Relaxed structures from a DFT study of interstitial O near the interface of orthorhombic Hf0.5Zr0.5O2(100) on amorphous Al2O3

They can include metastable forms and reference structures, such as a clean host or a free molecule. Learned potentials proposed many of the starting structures, and made any amorphous part.

A periodic cell (Al54Hf25O182Zr25), relaxed in HSE06:
286
Lattice="11.3069 0 0 0.0483 11.343 0 0 0 24.4208" pbc="T T T"
O 7.122 3.948 0.047
O 6.208 1.59 0.089
O 3.63 8.161 0.121
O 7.567 8.649 0.098
O 4.487 10.77 0.09
O 1.395 3.375 0.171
O 4.715 4.485 0.226
O 8.64 6.088 0.173
O 10.09 10.057 0.399
O 8.995 2.176 0.505
O 11.148 6.444 0.512
O 1.813 10.975 0.52
Zr 6.416 11.108 0.938
Zr 1.918 1.62 1.133
Zr 4.158 6.37 1.057
Zr 8.876 4.235 1.151
Zr 11.112 8.294 1.232
Hf 1.086 5.051 1.419
Hf 5.546 3.036 1.463
Hf 7.567 7.2 1.505
Hf 3.255 9.725 1.459
Hf 9.877 0.606 1.554
O 3.784 1.821 1.801
O 8.158 10.95 1.961
O 10.654 4.05 2.084
O 1.543 8.608 2.076
O 5.935 6.178 2.234
O 9.456 7.918 2.423
O 0.422 1.139 2.491
O 2.801 5.642 2.523
O 5.091 10.216 2.462
O 7.31 3.411 2.561
O 6.059 1.217 2.704
O 3.86 8.002 2.738
O 1.629 3.4 2.79
O 8.371 5.663 2.8
O 10.554 10.292 2.884
O 0.384 6.422 3.089
O 7.103 8.544 3.097
O 2.653 10.95 3.113
O 9.402 1.773 3.212
O 4.884 3.951 3.209
Zr 4.35 0.634 3.722
Zr 8.793 9.653 3.706
Zr 11.151 2.889 3.779
Zr 2.116 7.429 3.787
Zr 6.592 5.128 3.863
Hf 7.565 1.841 4.074
Hf 3.078 4.084 4.112
Hf 9.889 6.369 4.075
Hf 5.333 8.65 4.086
Hf 0.808 10.894 4.104
O 3.197 2.023 4.631
O 7.739 11.118 4.634
O 10.027 4.343 4.671
O 5.457 6.618 4.702
O 0.964 8.862 4.659
O 0.16 1.283 5.125
O 2.42 5.828 5.117
O 9.225 8.104 5.091
O 4.7 10.392 5.115
O 6.947 3.534 5.18
O 5.818 1.296 5.372
O 1.324 3.548 5.41
O 8.105 5.832 5.38
O 3.566 8.125 5.388
O 10.393 10.369 5.454
O 8.855 2.035 5.823
O 4.36 4.306 5.831
O 11.138 6.581 5.808
O 6.639 8.865 5.798
O 2.105 11.096 5.834
Zr 1.953 1.787 6.406
Zr 8.753 4.085 6.409
Zr 4.232 6.365 6.405
Zr 11.013 8.632 6.408
Zr 6.513 10.901 6.389
Hf 9.982 0.617 6.728
Hf 5.496 2.874 6.74
Hf 0.964 5.146 6.721
Hf 7.77 7.425 6.714
Hf 3.26 9.697 6.748
O 3.781 1.73 7.308
O 10.58 3.996 7.309
O 6.084 6.276 7.252
O 1.532 8.606 7.314
O 8.315 10.834 7.322
O 0.456 1.118 7.731
O 2.728 5.675 7.69
O 7.263 3.419 7.752
O 9.527 7.961 7.772
O 5.05 10.21 7.795
O 6.14 1.157 8.034
O 8.456 5.678 7.986
O 3.897 7.961 8.011
O 10.646 10.207 8.046
O 1.608 3.395 8.052
O 9.406 1.781 8.48
O 4.905 3.995 8.474
O 0.384 6.308 8.451
O 7.174 8.525 8.457
O 2.69 10.816 8.511
Zr 11.11 2.868 9.047
Zr 6.634 5.165 9.001
Zr 2.126 7.382 9.011
Zr 4.39 0.582 9.05
Zr 8.845 9.721 9.09
Hf 0.824 10.808 9.308
Hf 7.602 1.856 9.412
Hf 3.108 3.996 9.358
Hf 9.888 6.401 9.358
Hf 5.39 8.583 9.409
O 5.385 6.541 9.82
O 3.194 1.961 9.946
O 10.091 4.386 10.005
O 0.959 8.812 9.957
O 7.719 11.178 9.984
O 2.476 5.732 10.207
O 0.2 1.191 10.296
O 7.031 3.602 10.332
O 9.311 8.126 10.443
O 8.066 5.903 10.535
O 4.737 10.334 10.508
O 10.308 10.429 10.63
O 5.742 1.351 10.709
O 1.303 3.483 10.714
O 3.533 8.059 10.681
O 6.779 8.903 11.013
O 8.889 2.049 11.143
O 4.371 4.223 11.204
O 11.126 6.627 11.195
O 2.11 10.921 11.248
Zr 1.866 1.568 11.532
Zr 8.612 4.178 11.644
Zr 4.129 6.258 11.608
Zr 11.061 8.754 11.671
Zr 6.49 10.867 11.703
Hf 0.769 5.039 11.895
Hf 7.886 7.428 11.972
Hf 3.377 9.515 12.142
Hf 9.969 0.635 12.153
Hf 5.326 2.734 12.235
O 5.915 6.827 12.333
O 10.427 4.112 12.655
O 2.38 5.877 12.675
O 8.407 10.702 12.698
O 3.394 1.978 12.774
O 0.367 1.633 12.925
O 1.49 8.532 12.902
O 7.109 3.384 12.955
O 8.33 5.728 13.079
O 11.085 10.41 13.069
O 6.05 0.927 13.209
O 9.709 8.157 13.21
O 5.164 9.795 13.181
O 3.824 7.659 13.438
O 7.37 8.242 13.83
O 9.41 1.976 13.907
Al 10.954 2.975 13.938
O 1.357 3.861 13.851
Al 5.625 7.757 13.903
Al 2.161 7.041 14.008
O 2.84 10.38 13.971
O 4.47 3.779 14.098
Al 8.577 9.552 14.096
Al 1.119 10.102 14.143
Al 2.901 2.952 14.175
Al 7.92 2.768 14.374
O 0.364 6.335 14.43
Al 7.77 5.819 14.751
O 5.984 6.072 14.796
Al 10.328 7.516 14.819
Al 6.324 0.398 14.857
Al 4.208 9.915 15.045
Al 4.552 5.123 15.206
O 7.632 10.583 15.24
O 2.821 5.693 15.313
O 0.554 8.659 15.321
O 8.141 4.195 15.4
Al 1.006 4.93 15.393
O 6.968 1.868 15.502
O 5.277 8.506 15.496
O 9.725 9.303 15.537
O 2.374 2.264 15.613
O 10.842 3.853 15.584
O 1.803 8.025 15.59
O 0.796 11.126 15.632
O 9.031 6.671 15.734
O 4.941 0.006 15.801
Al 1.684 1.027 16.526
Al 9.403 4.004 16.645
O 3.238 9.896 16.57
Al 11.105 9.989 16.577
Al 8.374 10.25 16.834
O 4.512 4.843 16.958
Al 6.16 8.157 17.001
Al 7.373 1.955 17.197
O 9.12 2.338 17.234
O 1.216 5.219 17.22
Al 2.354 8.634 17.277
O 6.698 6.457 17.415
O 7.871 8.635 17.367
Al 2.98 5.58 17.507
O 9.92 10.931 17.494
Al 4.351 11.011 17.494
O 7.418 0.255 17.727
Al 8.6 6.903 17.674
O 2.808 0.647 17.843
O 0.526 1.472 17.793
O 3.247 7.282 17.847
O 6.528 3.212 17.927
Al 6.014 4.848 17.907
O 0.781 9.21 17.884
O 5.342 9.404 17.924
O 9.033 5.091 17.983
Al 10.163 1.237 18.163
O 10.38 7.159 18.258
Al 0.247 5.838 18.586
O 5.12 0.324 18.949
Al 1.685 1.066 19.199
O 3.127 5.277 19.334
Al 0.078 8.325 19.332
Al 6.946 0.064 19.43
O 1.267 6.986 19.46
Al 5.008 9.186 19.602
O 5.898 4.94 19.67
O 8.018 6.798 19.727
O 10.178 2.063 19.767
O 1.69 2.797 19.813
O 10.88 4.703 19.761
Al 3.11 7.159 19.802
O 3.209 9.166 19.753
O 5.019 7.465 19.928
Al 9.068 5.119 19.957
O 0.571 11.182 20.025
O 8.74 0.118 20.132
O 9.871 8.885 20.161
O 6.806 1.608 20.342
O 4.476 2.815 20.335
O 8.15 3.677 20.323
Al 3.065 3.83 20.291
O 6.392 10.01 20.347
Al 4.523 1.058 20.427
Al 0.071 3.157 20.409
Al 6.352 6.448 20.358
O 2.84 0.493 20.483
Al 6.3 3.367 20.45
Al 8.59 1.929 20.653
Al 2.085 10.212 20.738
Al 10.262 10.586 20.675
O 0.867 8.905 20.983
Al 8.934 7.686 21.154
O 9.354 5.977 21.565
O 3.07 7.139 21.814
O 5.039 0.289 21.972
O 2.518 4.269 21.968
O 7.764 8.713 22.03
O 0.194 2.738 22.126
O 6.47 6.247 22.092
Al 6.352 10.279 22.102
O 6.237 3.525 22.272
O 8.726 2.049 22.422
O 0.488 6.348 22.449
Al 0.283 8.106 22.422
O 2.829 10.061 22.397
O 10.321 10.536 22.429
O 5.327 8.878 22.573
Al 2.14 5.881 22.661
Al 3.629 8.526 22.815
Al 1.772 2.949 22.92
O 9.878 7.966 22.908
Al 3.662 0.124 23.086
Al 6.625 7.771 23.12
Al 10.076 5.984 23.299
O 2.719 1.568 23.378
Al 7.273 2.495 23.379
Al 10.176 2.454 23.434
Al 6.073 4.978 23.409
Al 8.863 9.567 23.416
O 7.436 10.846 23.412
O 10.048 4.211 23.788
O 0.825 8.924 23.847
Al 0.251 10.661 23.836
O 11.14 1.079 24.241
O 5.931 6.677 24.336
O 2.435 5.816 24.386

A periodic cell (Al54Hf25O182Zr25, charge -1, net moment 1 μB), relaxed in HSE06:
286
Lattice="11.3069 0 0 0.0483 11.343 0 0 0 24.4208" pbc="T T T"
O 6.203 1.6 0.092
O 7.11 3.962 0.053
O 3.62 8.174 0.12
O 7.544 8.664 0.102
O 4.474 10.786 0.091
O 1.369 3.39 0.155
O 4.702 4.495 0.226
O 8.626 6.099 0.163
O 10.08 10.065 0.395
O 8.977 2.186 0.486
O 11.135 6.447 0.51
O 1.8 10.988 0.517
Zr 6.406 11.119 0.945
Zr 1.91 1.641 1.123
Zr 8.868 4.246 1.147
Zr 4.148 6.385 1.058
Zr 11.105 8.296 1.23
Hf 1.08 5.062 1.417
Hf 9.868 0.62 1.545
Hf 5.54 3.048 1.464
Hf 7.557 7.209 1.504
Hf 3.246 9.737 1.459
O 3.774 1.837 1.791
O 8.151 10.968 1.952
O 10.649 4.053 2.071
O 1.538 8.617 2.069
O 5.929 6.185 2.233
O 9.449 7.928 2.413
O 0.415 1.151 2.476
O 2.798 5.651 2.52
O 5.086 10.225 2.458
O 7.307 3.419 2.558
O 6.048 1.229 2.707
O 3.856 8.012 2.733
O 1.625 3.411 2.785
O 8.368 5.673 2.792
O 10.544 10.309 2.88
O 0.381 6.433 3.078
O 7.099 8.557 3.088
O 2.649 10.961 3.108
O 9.397 1.786 3.2
O 4.881 3.962 3.208
Zr 4.345 0.642 3.728
Zr 8.79 9.663 3.707
Zr 11.148 2.897 3.777
Zr 2.114 7.44 3.788
Zr 6.592 5.137 3.865
Hf 7.563 1.851 4.078
Hf 3.077 4.094 4.116
Hf 9.889 6.378 4.073
Hf 5.331 8.66 4.087
Hf 0.804 10.905 4.101
O 3.2 2.035 4.625
O 0.961 8.874 4.643
O 7.739 11.13 4.625
O 10.029 4.351 4.66
O 5.462 6.631 4.698
O 0.16 1.294 5.113
O 2.422 5.838 5.111
O 9.226 8.114 5.074
O 4.7 10.403 5.11
O 6.946 3.544 5.175
O 5.822 1.306 5.38
O 1.331 3.555 5.413
O 8.11 5.839 5.371
O 3.569 8.136 5.378
O 10.397 10.38 5.453
O 8.861 2.045 5.815
O 4.363 4.316 5.828
O 11.146 6.59 5.794
O 6.642 8.879 5.785
O 2.109 11.108 5.821
Zr 1.956 1.794 6.413
Zr 8.755 4.094 6.412
Zr 4.235 6.378 6.41
Zr 11.017 8.642 6.409
Zr 6.516 10.912 6.399
Hf 9.986 0.627 6.732
Hf 0.97 5.157 6.725
Hf 7.77 7.434 6.708
Hf 3.265 9.712 6.747
Hf 5.496 2.887 6.751
O 6.088 6.279 7.244
O 3.783 1.74 7.306
O 10.585 4.01 7.302
O 1.541 8.615 7.29
O 8.317 10.853 7.314
O 0.461 1.131 7.715
O 7.266 3.428 7.742
O 2.736 5.689 7.683
O 9.531 7.965 7.735
O 5.054 10.228 7.79
O 8.457 5.686 7.973
O 3.908 7.976 7.998
O 10.645 10.222 8.049
O 6.14 1.172 8.05
O 1.613 3.414 8.073
O 0.395 6.314 8.437
O 7.176 8.543 8.432
O 9.415 1.792 8.478
O 4.905 4.003 8.482
O 2.696 10.831 8.496
Zr 6.645 5.17 9.008
Zr 2.133 7.4 9.013
Zr 4.392 0.596 9.066
Zr 11.119 2.88 9.06
Zr 8.855 9.718 9.093
Hf 9.9 6.387 9.347
Hf 0.837 10.812 9.319
Hf 7.623 1.848 9.428
Hf 3.114 4.012 9.389
Hf 5.402 8.589 9.41
O 5.407 6.553 9.812
O 0.95 8.816 9.914
O 3.202 1.981 9.956
O 10.069 4.362 9.997
O 7.728 11.177 9.981
O 2.508 5.763 10.211
O 0.228 1.217 10.272
O 7.063 3.6 10.318
O 9.325 8.114 10.36
O 8.083 5.897 10.527
O 4.758 10.346 10.505
O 5.752 1.358 10.732
O 3.553 8.079 10.653
O 10.316 10.449 10.66
O 1.314 3.528 10.774
O 6.813 8.913 10.995
O 8.897 2.01 11.177
O 4.397 4.236 11.221
O 11.132 6.601 11.17
O 2.116 10.944 11.198
Zr 1.846 1.582 11.546
Zr 8.619 4.163 11.649
Zr 4.121 6.284 11.621
Zr 11.043 8.75 11.683
Zr 6.523 10.864 11.718
Hf 0.763 5.079 11.993
Hf 7.905 7.428 11.959
Hf 3.385 9.542 12.116
Hf 9.972 0.598 12.234
Hf 5.302 2.722 12.252
O 5.902 6.86 12.322
O 10.431 4.101 12.686
O 2.414 5.874 12.724
O 3.397 1.977 12.766
O 1.514 8.534 12.766
O 8.412 10.696 12.756
O 0.363 1.647 12.943
O 7.095 3.354 12.948
O 9.609 8.176 13.015
O 8.289 5.691 13.059
O 11.117 10.358 13.141
O 6.071 0.897 13.233
O 5.207 9.783 13.175
O 3.805 7.717 13.412
Al 5.613 7.799 13.877
O 7.375 8.2 13.859
O 2.862 10.425 13.911
O 9.417 1.973 13.953
Al 10.955 2.988 13.99
O 1.369 3.827 14.006
Al 2.114 7.128 14.021
Al 8.706 9.41 14.088
Al 2.894 2.869 14.223
O 4.41 3.78 14.151
Al 1.192 9.896 14.202
O 0.353 6.295 14.297
Al 7.898 2.736 14.369
Al 7.676 5.806 14.705
Al 6.409 0.287 14.848
O 5.908 6.087 14.775
Al 4.191 9.929 15.019
Al 4.463 5.176 15.194
O 2.769 5.848 15.345
Al 10.449 7.235 15.276
O 1.541 8.395 15.265
O 7.797 10.508 15.268
O 8.043 4.173 15.393
O 6.998 1.784 15.497
O 2.445 1.965 15.547
Al 0.996 4.971 15.493
O 5.245 8.514 15.484
O 10.062 9.013 15.451
O 10.771 3.92 15.613
O 0.774 10.954 15.654
O 8.843 6.622 15.775
O 5.073 11.273 15.827
Al 1.691 0.842 16.527
O 3.207 9.881 16.535
Al 9.314 4.045 16.636
Al 11.024 9.966 16.623
O 11.286 6.648 16.752
O 4.495 4.851 16.941
Al 2.175 8.556 16.941
Al 6.076 8.156 16.991
Al 8.217 10.295 16.962
Al 7.33 1.972 17.188
O 9.074 2.359 17.246
O 1.427 4.819 17.315
O 6.586 6.483 17.449
O 7.806 8.643 17.354
O 9.816 10.92 17.453
Al 4.326 10.954 17.506
Al 3.006 5.568 17.56
Al 8.433 6.886 17.691
O 7.324 0.289 17.773
O 0.498 1.369 17.755
O 3.094 7.319 17.772
O 0.713 9.159 17.844
O 2.784 0.572 17.897
O 6.455 3.194 17.922
Al 5.978 4.838 17.906
O 5.306 9.4 17.945
O 8.871 5.095 17.986
Al 10.129 1.245 18.138
Al 0.273 5.819 18.368
O 10.171 7.2 18.411
O 5.066 0.291 19.002
Al 1.643 1.061 19.201
O 3.185 5.345 19.383
O 1.199 6.945 19.41
Al 0.073 8.318 19.351
Al 6.888 0.095 19.481
O 10.847 4.717 19.616
Al 4.986 9.2 19.632
O 10.18 2.066 19.745
O 5.893 4.931 19.671
O 7.952 6.829 19.735
O 1.676 2.813 19.782
Al 3.047 7.218 19.762
O 3.212 9.177 19.849
Al 9.056 5.136 19.911
O 4.981 7.47 19.897
O 0.538 11.157 20.023
O 8.722 0.138 20.109
O 9.856 8.9 20.182
O 4.449 2.825 20.344
O 8.147 3.688 20.32
Al 3.047 3.861 20.277
Al 4.449 1.069 20.443
O 6.795 1.629 20.367
Al 0.055 3.21 20.35
Al 6.296 6.452 20.356
O 6.393 10.007 20.368
O 2.772 0.522 20.531
Al 6.285 3.374 20.467
Al 8.588 1.952 20.639
Al 10.23 10.6 20.677
Al 2.057 10.217 20.759
O 0.864 8.875 20.981
Al 8.904 7.688 21.143
O 9.351 5.984 21.529
O 3.034 7.157 21.823
O 5.001 0.294 21.974
O 2.499 4.278 21.958
O 7.748 8.71 22.043
O 0.168 2.779 22.084
O 6.429 6.255 22.092
Al 6.318 10.293 22.118
O 6.233 3.531 22.284
O 8.719 2.051 22.409
Al 0.266 8.095 22.423
O 2.783 10.078 22.428
O 10.301 10.538 22.427
O 0.469 6.338 22.452
O 5.299 8.887 22.571
Al 2.127 5.888 22.658
Al 3.596 8.538 22.81
Al 1.742 2.962 22.899
O 9.862 7.96 22.91
Al 3.627 0.136 23.097
Al 6.599 7.779 23.12
Al 10.056 5.989 23.283
O 2.696 1.589 23.377
Al 7.281 2.503 23.391
Al 10.166 2.469 23.411
Al 6.056 4.985 23.413
Al 8.845 9.567 23.417
O 7.418 10.856 23.409
O 10.022 4.22 23.773
O 0.807 8.925 23.843
Al 0.239 10.666 23.832
O 11.128 1.091 24.218
O 5.922 6.687 24.341
O 2.426 5.827 24.385

A periodic cell (Al54Hf25O182Zr25, charge -2), relaxed in HSE06:
286
Lattice="11.3069 0 0 0.0483 11.343 0 0 0 24.4208" pbc="T T T"
O 6.223 1.569 0.107
O 1.374 3.397 0.147
O 7.101 3.95 0.081
O 3.652 8.168 0.111
O 7.49 8.709 0.14
O 4.471 10.768 0.075
O 4.699 4.482 0.231
O 8.591 6.103 0.161
O 8.951 2.196 0.448
O 10.102 10.133 0.411
O 11.129 6.345 0.545
O 1.815 11.025 0.515
Zr 6.41 11.075 0.943
Zr 4.153 6.379 1.05
Zr 1.913 1.661 1.127
Zr 8.876 4.265 1.135
Zr 11.055 8.251 1.079
Hf 1.105 5.039 1.433
Hf 3.214 9.721 1.441
Hf 9.868 0.641 1.546
Hf 5.554 3.03 1.469
Hf 7.544 7.219 1.509
O 3.779 1.829 1.791
O 8.147 10.983 1.946
O 10.655 3.995 2.04
O 1.484 8.57 2.004
O 5.925 6.196 2.241
O 9.473 7.944 2.393
O 5.071 10.214 2.445
O 0.421 1.16 2.474
O 2.825 5.637 2.518
O 7.316 3.422 2.565
O 6.045 1.223 2.72
O 3.828 8.018 2.727
O 1.639 3.399 2.789
O 8.377 5.683 2.787
O 10.511 10.378 2.911
O 0.397 6.344 3.118
O 7.098 8.564 3.089
O 2.639 10.937 3.106
O 9.393 1.802 3.201
O 4.893 3.955 3.208
Zr 4.336 0.636 3.722
Zr 8.791 9.671 3.706
Zr 11.146 2.901 3.777
Zr 2.085 7.439 3.764
Zr 6.598 5.138 3.864
Hf 7.562 1.855 4.083
Hf 3.089 4.101 4.117
Hf 9.896 6.386 4.071
Hf 5.317 8.661 4.078
Hf 0.794 10.912 4.099
O 3.204 2.033 4.623
O 0.945 8.876 4.619
O 7.745 11.136 4.628
O 10.027 4.356 4.654
O 5.463 6.636 4.69
O 0.159 1.303 5.114
O 2.427 5.847 5.096
O 9.226 8.123 5.067
O 4.701 10.407 5.104
O 6.946 3.549 5.175
O 5.824 1.307 5.391
O 1.339 3.561 5.415
O 8.114 5.846 5.365
O 3.566 8.147 5.37
O 10.408 10.387 5.474
O 8.864 2.053 5.817
O 4.367 4.321 5.824
O 11.143 6.6 5.797
O 6.638 8.885 5.778
O 2.111 11.116 5.819
Zr 1.958 1.801 6.415
Zr 8.758 4.102 6.412
Zr 4.234 6.392 6.401
Zr 11.018 8.649 6.415
Zr 6.52 10.915 6.402
Hf 9.991 0.639 6.742
Hf 0.973 5.168 6.718
Hf 7.769 7.444 6.703
Hf 3.269 9.721 6.742
Hf 5.497 2.893 6.755
O 6.092 6.284 7.233
O 3.78 1.752 7.313
O 10.587 4.02 7.301
O 1.547 8.626 7.276
O 8.319 10.869 7.317
O 0.468 1.143 7.717
O 7.267 3.436 7.733
O 2.73 5.712 7.651
O 9.531 7.976 7.725
O 5.054 10.243 7.788
O 8.461 5.695 7.967
O 3.917 7.988 7.989
O 6.137 1.184 8.061
O 1.615 3.433 8.085
O 10.648 10.235 8.061
O 0.4 6.323 8.436
O 7.177 8.56 8.419
O 9.42 1.805 8.484
O 4.904 4.016 8.479
O 2.698 10.838 8.497
Zr 6.651 5.177 9.002
Zr 2.143 7.411 9.005
Zr 4.39 0.608 9.078
Zr 11.125 2.903 9.072
Zr 8.859 9.724 9.097
Hf 9.908 6.383 9.349
Hf 0.843 10.829 9.332
Hf 7.629 1.848 9.434
Hf 3.12 4.013 9.403
Hf 5.407 8.602 9.409
O 5.433 6.573 9.801
O 0.955 8.827 9.906
O 3.196 1.988 9.967
O 10.049 4.358 9.999
O 7.726 11.179 9.982
O 2.588 5.793 10.161
O 0.233 1.241 10.267
O 7.077 3.606 10.3
O 9.331 8.114 10.339
O 8.085 5.902 10.523
O 4.763 10.361 10.504
O 3.568 8.101 10.646
O 5.75 1.37 10.745
O 10.319 10.457 10.669
O 1.311 3.574 10.819
O 6.82 8.922 10.989
O 8.885 1.994 11.192
O 4.42 4.233 11.221
O 11.134 6.596 11.16
O 2.116 10.967 11.206
Zr 1.826 1.617 11.559
Zr 4.13 6.288 11.603
Zr 8.601 4.158 11.653
Zr 11.048 8.748 11.675
Zr 6.52 10.871 11.724
Hf 7.898 7.426 11.949
Hf 0.704 5.107 12.12
Hf 3.385 9.553 12.117
Hf 9.956 0.591 12.268
Hf 5.275 2.718 12.285
O 5.906 6.866 12.312
O 10.384 4.055 12.717
O 2.452 5.846 12.693
O 1.53 8.541 12.735
O 3.376 1.984 12.781
O 8.396 10.692 12.776
O 7.088 3.334 12.949
O 0.352 1.632 12.962
O 9.584 8.194 12.968
O 8.277 5.686 13.055
O 11.112 10.343 13.149
O 6.047 0.886 13.246
O 5.216 9.776 13.173
O 3.805 7.719 13.405
Al 5.613 7.779 13.878
O 7.377 8.166 13.873
O 2.863 10.405 13.927
O 9.41 1.931 13.978
Al 10.953 2.966 14.03
O 1.344 3.83 14.033
Al 2.117 7.1 13.989
O 0.338 6.29 14.091
Al 8.704 9.378 14.096
Al 2.863 2.88 14.244
O 4.395 3.769 14.168
Al 1.189 9.873 14.201
Al 7.889 2.708 14.37
Al 7.674 5.8 14.71
O 5.895 6.066 14.756
Al 6.391 0.249 14.851
Al 4.176 9.888 15.039
Al 4.435 5.18 15.2
Al 10.506 7.168 15.25
O 1.519 8.357 15.238
O 2.744 5.851 15.319
O 7.786 10.473 15.277
O 8.033 4.151 15.383
O 10.071 8.956 15.432
O 6.993 1.745 15.494
O 2.441 1.909 15.528
O 5.251 8.491 15.487
O 10.764 3.878 15.632
Al 0.953 5.043 15.604
O 0.773 10.914 15.666
O 8.877 6.59 15.77
O 5.06 11.232 15.844
Al 1.691 0.808 16.528
Al 9.302 4.013 16.631
O 0.106 6.405 16.555
O 3.192 9.817 16.556
Al 11.008 9.918 16.611
O 4.494 4.84 16.944
Al 2.147 8.477 16.928
Al 6.095 8.12 16.988
Al 8.21 10.269 16.97
Al 7.327 1.934 17.183
O 9.068 2.321 17.244
O 1.489 4.707 17.4
O 6.605 6.445 17.396
O 7.832 8.609 17.358
O 9.813 10.895 17.439
Al 4.318 10.898 17.519
Al 3.016 5.513 17.635
Al 8.475 6.846 17.683
O 7.311 0.256 17.782
O 0.505 1.339 17.758
O 3.109 7.277 17.765
O 0.653 9.052 17.819
O 2.795 0.544 17.896
O 6.448 3.159 17.895
Al 6.003 4.81 17.878
O 5.333 9.367 17.949
O 8.827 5.04 17.977
Al 10.133 1.218 18.134
Al 0.244 5.826 18.303
O 10.117 7.032 18.624
O 5.064 0.211 19.048
Al 1.654 1.05 19.2
O 3.227 5.344 19.44
O 1.22 6.921 19.378
Al 11.316 8.226 19.359
Al 6.915 0.084 19.502
O 10.871 4.694 19.611
O 5.878 4.89 19.648
Al 5 9.213 19.641
O 10.195 2.064 19.73
O 7.814 6.825 19.687
O 1.701 2.791 19.799
Al 3.038 7.221 19.754
O 3.211 9.179 19.827
Al 9.122 5.188 19.875
O 4.956 7.477 19.906
O 0.547 11.158 20.024
O 8.741 0.161 20.1
O 9.825 8.972 20.154
O 6.824 1.649 20.331
Al 0.075 3.203 20.333
Al 3.056 3.853 20.3
Al 4.435 1.059 20.446
O 4.457 2.81 20.374
O 8.184 3.746 20.355
Al 6.217 6.406 20.361
O 6.451 9.977 20.401
O 2.77 0.505 20.534
Al 6.306 3.375 20.494
Al 8.608 1.99 20.622
Al 2.046 10.191 20.746
Al 10.244 10.626 20.679
Al 8.794 7.727 20.876
O 0.83 8.851 20.967
O 9.383 6.165 21.496
O 3.039 7.163 21.826
O 5.006 0.304 21.976
O 2.489 4.294 21.969
O 0.175 2.784 22.075
O 6.387 6.219 22.09
O 7.871 8.611 22.091
Al 6.3 10.322 22.137
O 6.266 3.499 22.308
O 8.739 2.032 22.391
O 2.82 10.069 22.397
O 10.337 10.493 22.428
O 0.456 6.391 22.475
Al 0.237 8.152 22.457
O 5.342 8.87 22.556
Al 2.11 5.913 22.659
Al 3.625 8.534 22.802
Al 1.744 2.968 22.894
Al 3.619 0.136 23.095
Al 6.635 7.749 23.113
Al 10.042 6.042 23.294
O 9.973 7.989 23.343
O 2.703 1.597 23.366
Al 7.336 2.477 23.436
Al 10.171 2.49 23.388
Al 6.055 4.958 23.423
O 7.445 10.844 23.382
Al 8.865 9.542 23.452
O 9.972 4.243 23.719
O 0.91 8.993 23.82
Al 0.261 10.701 23.842
O 11.134 1.126 24.212
O 5.942 6.673 24.344
O 2.426 5.835 24.387
